We ran MACE-MPA-0 (machine-learned potential) on Ca3Nb2O8 (space group R-3m) and found that its average volume per atom is 15.2 Å3/atom.
When orthorhombic Ga$_{4}$AlN$_{5}$ (gallium aluminum nitride) (space group Imm2) is calculated with PET-OMat-S (machine-learned potential), the formation energy from the elements is -0.70 eV atom⁻¹.